Calculations on a vacancy of O next to interstitial H in β-Ga2O3 [C2/m] (on the O site with 4 Ga neighbours at a mean 2.01 Å, net spin 0 μB at charge +3 and 1 μB at charge +2, in a metastable form at charge +2) with HISS (remark: one charge is never the lowest (negative U); the pair isn't bound at some charges; from an extrapolated curve; such values missed their lab check) yield a relaxation energy (charge +2, from the geometry of charge +3) of 1.04 eV and a Huang Rhys factor (charge +2, from the geometry of charge +3) of 22.
Calculations on Ta on Si's site in β-Si3N4 [P63/m] (net spin 1 μB at charge 0 and 0 μB at charge -1) with DD-r2SCAN (remark: the spin is unsure; a lower electronic state was found; such values missed their lab check) yield a relaxation energy (charge 0, from the geometry of charge -1) of 1.29 eV, a Huang Rhys factor (charge 0, from the geometry of charge -1) of 29, an effective phonon energy (charge 0, along the 0/-1 configuration coordinate) of 39 meV, a relaxation energy (charge -1, from the geometry of charge 0) of 1.02 eV, a Huang Rhys factor (charge -1, from the geometry of charge 0) of 24 and an effective phonon energy (charge -1, along the 0/-1 configuration coordinate) of 37 meV.
With HSE06, we obtain for S substituting for Si in zinc-blende SiGe (atomically ordered alloy, net magnetization 0 μB/cell (q = +2), 1 μB/cell (q = +1)) (remark: such values missed their lab check) a relaxation energy (charge +2, from the geometry of charge +1) of 0.03 eV, a Huang Rhys factor (charge +2, from the geometry of charge +1) of 1.2, an effective phonon energy (charge +2, along the +2/+1 configuration coordinate) of 27 meV, a relaxation energy (charge +1, from the geometry of charge +2) of 0.03 eV, a Huang Rhys factor (charge +1, from the geometry of charge +2) of 1.2 and an effective phonon energy (charge +1, along the +2/+1 configuration coordinate) of 27 meV.
Calculations on Ta substituting for Ga in alpha-GaN (μ_tot(q = +2) = 0 μB, μ_tot(q = +1) = 1 μB) with r2SCAN (remark: one charge would lose its carrier to a band; from an extrapolated curve; such values missed their lab check) yield a relaxation energy (charge +1, from the geometry of charge +2) of 0.54 eV and a Huang Rhys factor (charge +1, from the geometry of charge +2) of 13.